With r²SCAN, we obtain for VFeAs2 [Pmc21] an atomic volume of 15.5 Å³/atom.

Calculations on a (201)-oriented Zr4BN2 surface [Cmmm, No. 65] with r²SCAN yield a r2SCAN molecular adsorption energy of H2 of -0.29 eV.